First-principles data

## NiCo$_3$AgNb [R3m]
PBEsol results
volume: 12.2 Å³/atom

## Zr$_2$HfAs$_4$ [I$\bar{4}$2d]
r2SCAN results
volume: 19.3 Å³/atom